First-principles data

Cl6 Cu1 Mn1 Rb2 (P-3m1) by DFT-r2SCAN -> mean atomic volume 25.6 A^3/atom